## near-interface H_i at the GaN(0001)/HfO2 interface, in a-HfO2, 1.0 Å from interface 1 with the Ga face (0001) of GaN, relaxed with 1 O bond(s) at charge +1 and 2 Hf bond(s) at charge -1
HSE06 results
remark: one site in one model; the H stays a proton, with its electrons on the stack's own atoms; this method missed its lab check
isotropic HFCC (177Hf) of the atom with the largest spin population, charge state 0: 191.8 MHz